DFT results

With GW (G0W0 from PBEsol), we obtain for Al3InP4 [P-43m] a calculated bandgap of 2.26 eV.
Calculations on a 2D sheet of HfSnS4 with DFT-PBE yield an ionisation energy of 6.61 eV.